First-principles data

Formula & Space group & System & Functional & Ga self-force constant (same in all directions) [eV/Å²] \\
\hline
AlSb & F-43m & Ga on Al's site, neutral & hybrid DFT (HSE06) & 8.0 \\